MoFePAs [No. 156] was studied in WC, where its density of states at the Fermi level equals 0.659 states/eV per atom and its mean Fermi velocity equals 2.830 10⁵ m/s.
Within DFT (PBE), MnWSb2 [P-3m1] (remark: doubtful: the k-mesh, or the interpolation on it, may be too coarse) is found to have a density of states at the Fermi level of 0.808 states/eV per atom, a mean Fermi velocity of 3.450 10⁵ m/s and a spin polarisation near the Fermi level of -2.86 %.
AuSbS2 [C2/m] was studied in DFT (PBE), where its density of states at the Fermi level equals 0.225 states/eV per atom and its mean Fermi velocity equals 7.730 10⁵ m/s.
SnCu$_{2}$V [No. 40] was studied in DFT (PBE), where its density of states at the Fermi level equals 0.542 states/eV per atom, its spin polarisation near the Fermi level equals -19.82 % and its largest spin moment on one atom equals 0.605 μB.
ZrHfCN [No. 187] (biaxial ε$_{∥}$ = -3%, (0001) plane) was studied in DFT (PBEsol), where its density of states at the Fermi level equals 0.265 states/eV per atom.
Within BLYP, Nb$_{2}$SrBaO$_{6}$ [No. 123] (biaxial ε$_{∥}$ = -2.25%, (001) plane) is found to have a density of states at the Fermi level of 0.261 states/eV per atom.
Within TPSS, Mn$_{2}$SbBr [No. 156] is found to have a density of states at the Fermi level of 0.548 states/eV per atom, a mean Fermi velocity of 1.438 10⁵ m/s and a largest spin moment on one atom of 3.587 μB.
InBP$_{2}$ [No. 160] (under 1.5 GPa) was studied in DFT (PBEsol), where its density of states at the Fermi level equals 0.119 states/eV per atom.
Within DFT (PBE), CoNi2Si6 [Immm] is found to have a density of states at the Fermi level of 0.144 states/eV per atom.
Within LAK, Pt [Fm-3m] (-1.2% biaxial strain in the (111) plane) is found to have a density of states at the Fermi level of 1.935 states/eV per atom, a mean Fermi velocity of 3.998 10⁵ m/s, an energy relative to the unstrained cell of 2.222 meV/atom and a mean in-plane stress, positive in tension of -2.018 GPa.
Within WC, face-centered cubic Mo is found to have a density of states at the Fermi level of 1.282 states/eV per atom and a mean Fermi velocity of 5.345 10⁵ m/s.
NiRuGe$_{2}$ [No. 4] was studied in r2SCAN meta-GGA, where its density of states at the Fermi level equals 0.131 states/eV per atom.
Within optB88-vdW, δ′-Ti$_{2}$N is found to have a density of states at the Fermi level of 0.417 states/eV per atom.
Within DFT (PBEsol), WTiCN [P-3m1] (-0.75% biaxial strain in the (0001) plane) is found to have a density of states at the Fermi level of 0.707 states/eV per atom, an energy relative to the unstrained cell of 1.901 meV/atom and a mean in-plane stress, positive in tension of -4.000 GPa.
Within AM05, Ti4Al2CN [P-3m1] (at 7.5 GPa) is found to have a density of states at the Fermi level of 0.468 states/eV per atom.
hcp Al [No. 194] was studied in RPBE, where its density of states at the Fermi level equals 0.413 states/eV per atom.
NbSTe [No. 187] was studied in r2SCAN+rVV10, where its density of states at the Fermi level equals 1.216 states/eV per atom.
Within DFT-LDA, Bi2SbTe3 [P-3m1] is found to have a density of states at the Fermi level of 0.551 states/eV per atom.
Cu$_{5}$Gd [No. 191] (biaxial ε$_{∥}$ = +2%, (0001) plane) was studied in DFT (PBE), where its density of states at the Fermi level equals 0.632 states/eV per atom and its spin polarisation near the Fermi level equals 10.72 %.
Within DFT (PBEsol), PdAuSn8 [C222] (at 4 GPa) (remark: doubtful) is found to have a density of states at the Fermi level of 0.443 states/eV per atom.
Within DFT (PBE), AgAu [No. 187] is found to have a density of states at the Fermi level of 0.310 states/eV per atom and a mean Fermi velocity of 12.30 10⁵ m/s.
Ti [No. 229] was studied in r2SCAN meta-GGA, where its density of states at the Fermi level equals 2.093 states/eV per atom and its mean Fermi velocity equals 2.985 10⁵ m/s.
Within DFT (PBE), VO$_{2}$ [No. 152] is found to have a density of states at the Fermi level of 0.359 states/eV per atom and a spin polarisation near the Fermi level of 96.86 %.
Within DFT-LDA, InBr$_{3}$ [No. 164] (under 12 GPa) is found to have a density of states at the Fermi level of 0.266 states/eV per atom and a mean Fermi velocity of 2.071 10⁵ m/s.